First-principles data

Task: estimate the harmonic transition-state theory on RPBE//rev-vdW-DF2 result for the conversion of adsorbed CH$_{3}$CH$_{2}$I to adsorbed C$_{2}$H$_{5}$ plus adsorbed iodine on Rh(111) covered beforehand by 1.3 hfac per nm² (1.57 nm² cell, hfac: hexafluoroacetylacetonate) (remark: further bonds break past the saddle).
Answer: log10 of the forward rate constant in s⁻¹ at 200 °C 10.8, log10 of the forward rate constant in s⁻¹ at 300 °C 11.2, log10 of the forward rate constant in s⁻¹ at 400 °C 11.4 and log10 of the reverse reaction rate per site in s⁻¹ at unit coverages and 300 °C 2.5